| Compound | Symmetry | Method | Bulk modulus K [GPa] |
|---|---|---|---|
| YSc2N3 | P-3m1 | PET-OMat-S (machine-learned potential) | 176 |
| In4Sb3As | P-43m | DFT-PBEsol | 45 |
| MnAuZn2 | P4/mmm | PET-OMat-S (machine-learned potential) | 100 |
| Ga2Al2Sb3As | Cm | SevenNet-0+D3(BJ) (machine-learned potential) | 53 |
| Pt3CuAl4 | R3 | PET-OMAD-S (machine-learned potential) | 165 |
| HfZr2N3 | I4/mmm | MACE-MPA-0 (machine-learned potential) | 258 |
| ScInN2 | R-3m | DFT-PBEsol | 196 |
| Zr3C | P6322 | MACE-MPA-0 (machine-learned potential) | 112 |
| Hf3Zr2N5 | R-3m | PET-OMat-S (machine-learned potential) | 243 |
| antiperovskite Sr3SnO | Pm-3m | MACE-MPA-0 (machine-learned potential) | 46 |
| FePtNi2 | Pmmm | DFT-PBEsol | 231 |
| Hf2ZrTa3N6 | P3m1 | PET-MAD-S 1.6 (machine-learned potential) | 247 |
| GaInS3 | R-3 | PET-MAD-S 1.6 (machine-learned potential) | 88 |
| In2Al3P2As3 | R3m | PET-OMat-S (machine-learned potential) | 63 |
| In3Ga3Sb2As4 | Cm | PET-MAD-S 1.6 (machine-learned potential) | 53 |
| YSiGeTaO8 | I-4 | SevenNet-0 (machine-learned potential) | 182 |